First-principles data

At the DFT-HSE06 level, ordered BeGeP0.5Sb0.5As [C2, monoclinic] shows a volume of 20.3 Å³ per atom.